a-InGaZnO4 model prepared by cooling at 3 K/ps, O atom (bonded to 2 In and 2 Ga; 1.77 Å from the defect) at an O vacancy holding one H (charge +1; as H on metal; the missing O was bonded to 3 Ga; nearest metals Ga at 1.6 Å, Ga at 2.1 Å, Ga at 2.7 Å, Ga at 2.8 Å and In at 3.3 Å) by HSE06 on r2SCAN geometries (remark: such values missed their lab check; a learned potential made the glass; includes a lasting rearrangement of the glass) -> quadrupole coupling C_Q of ¹⁷O 2.92 MHz
amorphous In-Ga-Zn oxide (In:Ga:Zn = 2:1:1), O atom (bonded to 1 In, 1 Ga and 1 Zn; 2.22 Å from the defect) at an O vacancy (charge +2; the missing O was bonded to 3 In and 1 Zn; nearest metals Zn at 2.1 Å, In at 2.2 Å, In at 2.8 Å, In at 2.9 Å and Ga at 3.1 Å) by LAK on r2SCAN geometries (remark: such values missed their lab check; a learned potential made the glass; includes a lasting rearrangement of the glass) -> quadrupole coupling C_Q of ¹⁷O 3.62 MHz